Simulation summary

Compound, Symmetry, Case, Theory, Remark, Result
alpha-Al2O3, -, "vacancy on the O sublattice next to a substitutional F impurity at the O site, M_tot = 1 μ_B at q = 0, M_tot = 0 μ_B at q = -1", HISS, such values missed their lab check, "structural relaxation energy of the q = 0 state from the atomic positions of the q = -1 state 1.42 eV; S (q = 0, from the q = -1 geometry) 21; effective mode energy in charge state 0, one-dimensional 0/-1 configuration coordinate 60 meV; structural relaxation energy of the q = -1 state from the atomic positions of the q = 0 state 1.41 eV; S (q = -1, from the q = 0 geometry) 20; effective mode energy in charge state -1, one-dimensional 0/-1 configuration coordinate 60 meV"
bare m-HfO2(-111) surface, -, "O atom (bonded to C and Si) of intact adsorbed Si(OEt)4, adsorbate coverage of 0.76 per nm²", r²SCAN+rVV10, -, "d_O-C 1.42 Å; d_O-Si 1.68 Å; height along the surface normal, measured from the adsorbate-free slab's topmost heavy atom 2.9 Å"
Si diffusion along the Σ3 (112)[1-10] symmetric tilt grain boundary in fcc Rh, -, -, r²SCAN, this method missed its lab check, segregation energy relative to the most stable site in bulk Rh (negative = favourable) -0.41 eV
a Si vacancy near the interface of SiO2 on 4H-SiC(1-100), -, "2.1 Å into the 4H-SiC from interface 2, at a site bonded to 4 C", HISS, one site in one model; a metastable level in HSE06; the defect moves or rebonds away from this site; includes a wider rearrangement of the stack; the same calculation in HSE06 missed its lab check, Fermi level above the 4H-SiC VBM at which charge states 0 and -1 have equal formation energy 3.37 eV
AlN, -, "vacancy on the Al sublattice next to a substitutional Ga impurity at the Al site, charge -2, spin 1/2, about Cs symmetry, nucleus: Al with 4 N at 1.80 to 1.93 Å, 3.8 Å from the atom with the most spin, mean of 2 alike", r²SCAN on HSE06 geometries, the isotropic part lacks core polarization, isotropic hyperfine parameter a for ²⁷Al -2.42 MHz; ²⁷Al anisotropic hyperfine constant b (A∥ = a + 2b) 0.29 MHz
an O vacancy near the interface of SiO2 on Ge(001), -, "5.3 Å into the amorphous SiO2 from interface 2, at a site bonded to 2 Si", HSE, one site in one model; one charge is only metastable; this method missed its lab check; includes rebonding, "offset ΔQ of the potential energy minima in the configuration coordinate diagram, +2/0 10.9 amu^½ Å"
"germanium (111), monolayer hydrogen-terminated (one H per top Ge atom), after 4.8 H per nm² are replaced by bromine", -, "reaction H(surface) + HBr(g) → Br(surface) + H2(g), surface unit cell of 1.25 nm²", HSE06//r²SCAN+rVV10, r2SCAN+rVV10 missed its lab check on metals, mean reaction energy between zero coverage and this coverage -0.61 eV; mean energy of reaction for raising the coverage from 2.4 per nm² to this value -0.53 eV
α-cristobalite SiO2(101) surface with 2.4 OSi(CH3)3 and 2.4 OH groups per nm², -, "O atom (in Cl2OS; bonded to S, and to Si of the surface) of reacted SOCl2 (turned into CH3Cl2OS (with CH3 from the slab, on Si)), adsorbate coverage of 0.61 per nm²", r²SCAN+rVV10, one of several forms of this termination; other products may be lower, "d_O-S 1.67 Å; O–Si bond length to the surface 1.67 Å; height along the surface normal, measured from the adsorbate-free slab's topmost heavy atom -1.6 Å"
a single Fe adatom on Cu(100), -, -, transition-state theory on RPBE with r²SCAN+rVV10's prefactor, "the same calculation in r2SCAN+rVV10 missed its lab check on barriers; the prefactor is assumed, and may be tenfold off", single-path rate of place exchange between adatom and surface atom at 25 °C 210 s⁻¹; single-path rate of place exchange between adatom and surface atom at 100 °C 25000 s⁻¹; single-path rate of place exchange between adatom and surface atom at 250 °C 5.7e+06 s⁻¹; single-path rate of place exchange between adatom and surface atom at 400 °C 1.2e+08 s⁻¹
rhombohedral MoS2, -, "Pt at an interstitial site, atoms exchanged with reservoirs of the pure elements", rev-vdW-DF2 with HSE06 band edges, a lower state may be missing; not checked against measurements, E_form (E_F at midgap) 2.01 eV; ground-state defect charge for E_F − E_V = E_g/2 0.00 e
"elementary step Al(CH3)2Cl* → Al(CH3)2* + Cl* on NiAl(110) (Al/Ni termination, CO precoverage 8.5 nm⁻²)", -, 0.94 nm² surface supercell, harmonic transition-state theory on rev-vdW-DF2, "this method missed its lab check on clean surfaces' barriers; the saddle has no imaginary mode on a rigid slab; may be too fast, as any rise to the separated fragments isn't counted", log10 of the forward rate coefficient in s⁻¹ at 200 °C 9.3; log10 of the forward rate coefficient in s⁻¹ at 300 °C 9.9; log10 of the forward rate coefficient in s⁻¹ at 400 °C 10.4
Ru(0001) with 1 ML of H in fcc sites, -, "C atom (bonded to N and 3 C; one of 2 alike) of intact adsorbed SiH2(NHtBu)2, adsorbate coverage of 0.63 per nm²", r²SCAN on r²SCAN+rVV10 geometries, "at best metastable, as a reacted form is lower", C Bader charge (ground state) 0.41 e; peak-to-peak variation of the initial-state carbon 1s shift among like atoms 0.07 eV
amorphous InGaZnO4 with 6.9 OH groups/nm², -, "N atom (in a molecule with no bond to the surface; bonded to 2 C and Si; accepting an H bond from O) of intact adsorbed SiH3(NiPr2), adsorbate coverage of 0.86 per nm²", r²SCAN ΔSCF on r²SCAN+rVV10 geometries, "not checked against measurements; one small patch, and a learned potential made the glass; the surface is metastable, as it has a lower form", "N 1s CLS (reference: N bonded to 2 C and Si in SiH3(NiPr2) gas) -0.29 eV; initial-state N 1s core-level binding-energy shift (reference: N bonded to 2 C and Si in gaseous SiH3(NiPr2)) 0.81 eV; ΔBE_final(N 1s) vs. gas-phase SiH3(NiPr2), N with 2 C and Si neighbours -1.10 eV"
a Ga vacancy near the interface of Al2O3 on In0.5Ga0.5As(110), -, "1.0 Å into the In0.5Ga0.5As from interface 1, the upper (110) face of In0.5Ga0.5As against Al2O3, at a site bonded to 3 As + 1 O", HSE, one site in one model; the carrier is trapped on other atoms nearby, "net spin magnetic moment in charge state -2 1 μ_B; shortest O-As distance across the vacancy in charge state -2 3.10 Å; maximum Hirshfeld spin moment on a single atom (In), charge state -2 0.47 μ_B"
ordered Hf0.5Zr0.5O2, Pc, "substitutional W impurity at the Hf site next to a substitutional La impurity at the Zr site, polar orthorhombic phase, Hf and Zr in alternate (001) planes, charge -1, spin 1, about C1 symmetry, nucleus: W with 7 O at 1.93 to 2.26 Å, part of the defect and with the most spin", PBEsol on HSE06 geometries, "transition-metal guests' couplings missed their lab check; much of the isotropic part may be the PAW potential's error; the PAW potential made test molecules' isotropic parts too large; the orbital term is left out, and may be large; the isotropic part lacks core polarization", isotropic hyperfine parameter a for ¹⁸³W -109 MHz
"hydroxylated anatase TiO2(001), with 4.7 terminal OH per nm²", -, "surface O atom (bonded to Ti; accepting 2 H bonds from O; 0.2 Å below the adsorbate-free surface's top heavy atom) beside reacted 1,3-dimethylimidazol-2-ylidene (turned into C5H9N2 (with H from the slab, with no bond to the surface)), coverage 0.78 per nm²", PBEsol ΔSCF on r²SCAN+rVV10 geometries, the real surface's full reconstruction is left out; other products may be lower, "O 1s core-level binding energy (CLBE, from the surface's pre-adsorption vacuum level, aligned to one measured peak) 535.21 eV; O 1s relative binding energy (substrate line set to zero) -0.48 eV"